First-principles data

crystal; functional; remark; thermodynamic threshold (T = 0 K) [eV]
SeO(g) + e⁻ → Se⁻(g) + O(g); PBE0-D3(BJ)//ωB97X-D3(BJ); not checked against measurements; 2.39